Q: What does G0W0@r²SCAN give for columbite-type calcium metaniobate (gap: G0W0)?
A: The calculated least direct gap by G0W0, before the exciton is 5.90 eV.

Task: estimate the G0W0@r²SCAN result for Li2CaSiO4 in I-42m (gap: G0W0).
Answer: calculated least direct gap by G0W0, before the exciton 9.10 eV

Task: estimate the G0W0@r²SCAN result for triclinic Dy₆Pr₁₇SbO₃₆ in #1 (gap: G0W0) (remark: may be a smaller cell's indirect gap; 4f levels left out).
Answer: calculated least direct gap by G0W0, before the exciton 5.03 eV